Ge3O4, (010)-oriented slab, thickness ~12 Å, S replacing the outermost O atoms
functional: DFT-PBEsol
ionization potential: 4.85 eV

ordered GeS0.5Te0.5, atomically thin sheet
functional: rMS-RPBEl
remark: doubtful
ionization potential: 4.09 eV

ordered Sc0.5Ga0.5N (C2/m), (010) surface, 7.7 Å thick layer
functional: r2SCAN+rVV10
remark: doubtful: the cell's symmetry or starting geometry may have kept it from a lower structure
ionization potential: 4.25 eV

Sb3AsSe6 (P21/m), atomically thin sheet, 1 monolayer
functional: r2SCAN+D4
ionization potential: 5.15 eV

Sr2SbBr (I41/amd), (101) surface, 11.6 Å thick layer
functional: WC
ionization potential: 3.09 eV

Sr2Ru3O8 (C2/m), (110) surface, 10.8 Å thick layer
functional: DFT (r2SCAN)
ionization potential: 3.81 eV

HgBr2 (P-3m1), sheet, 2 layers
functional: HSE06+D3
ionization potential: 7.73 eV

Li4CuNCl2 (Immm), (100) surface, 3.6 Å thick layer
functional: DFT (r2SCAN)
ionization potential: 4.57 eV

Na5Cl4Br (C2/m), (010) surface, 8.0 Å film
functional: PBEsol+D3(BJ)
ionization potential: 6.18 eV

Cs2PbF6 (P-3m1), (11-20) surface, 12.8 Å film
functional: DFT-PBEsol
ionization potential: 8.12 eV

TlInSe, (100)-oriented slab, roughly 11 angstroms thick, using the ordered phase's crystallographic axes, outermost thallium atoms replaced by cesium
functional: hybrid DFT (HSE06)
ionization potential: 2.23 eV

SrZnSb2 (I4/mmm), (100) surface, 8.7 Å film
functional: HISS
ionization potential: 4.03 eV

Rb2O, (10-10)-oriented slab, thickness ≈ 14 Å
functional: DFT-PBEsol
ionization potential: 1.71 eV

Ag2SiSe3 (P21/c), (010) surface, 6.9 Å thick layer
functional: DFT-PBEsol
ionization potential: 5.43 eV

cubic Mg2Ge, (110) surface, 11.2 Å thick layer
functional: DFT (r2SCAN)
ionization potential: 4.04 eV

InGa3Se3S, Zn-on-Ga substitution (next to 1 In, 1 S and 2 Se) in a sheet, sublattice concentration 1/12
functional: DFT (r2SCAN)
remark: doubtful
ionization potential: 5.89 eV

RaCa2As2 (P-3m1), (10-11) surface, 11.2 Å thick layer
functional: DFT-PBEsol
ionization potential: 3.22 eV

tetragonal double perovskite Cs2AgAuCl6, (100) surface, 14.4 Å thick layer
functional: DFT (LDA)
ionization potential: 6.43 eV

K3BP2 (C2/c), (110) surface, 12.3 Å thick layer
functional: DFT (LDA)
ionization potential: 3.02 eV

ordered Hg0.5Zn0.5Se (Cm), (010) surface, 4.1 Å thick layer
functional: SG4
ionization potential: 5.45 eV

Cd6S5Te (C2), (100) surface, 6.3 Å thick layer
functional: DFT (r2SCAN)
ionization potential: 5.80 eV

orthorhombic LaYO3 (Pnma), (001) surface, 8.8 Å thick layer
functional: WC
ionization potential: 5.03 eV

hexagonal LiIO3, (10-10) surface, 18.7 Å thick layer
functional: SCAN
ionization potential: 6.76 eV

PtS2 (P63mc), atomically thin sheet, 2-layer
functional: rev-vdW-DF2
remark: doubtful
ionization potential: 6.06 eV

MgAg2TiSe4 (I-4), (100) surface, 14.8 Å thick layer
functional: mTASK
ionization potential: 6.24 eV

Sr3BeN2O (P4/mmm), (110) surface, 7.9 Å thick layer
functional: r2SCAN+rVV10
ionization potential: 2.92 eV

ordered PbS0.6Se0.4 (I4/mmm), (110) surface, 6.0 Å thick layer
functional: DFT (r2SCAN)
ionization potential: 4.55 eV

SnZnSeTe (P63mc), atomically thin sheet, 1 monolayer
functional: hybrid DFT (HSE06)
remark: doubtful
ionization potential: 6.51 eV

CsAgBr2, (100)-oriented slab, thickness ≈ 10 Å
functional: PBEsol+D3(BJ)
ionization potential: 5.32 eV

VSnS4 (C2/m), sheet, 1 layer
functional: HISS
ionization potential: 6.79 eV

As2Te3, atomically thin sheet
functional: DFT (LDA)
ionization potential: 5.11 eV

CsBr2 (I4/mmm), (110) surface, 13.8 Å thick layer
functional: hybrid DFT (HSE06)
ionization potential: 6.28 eV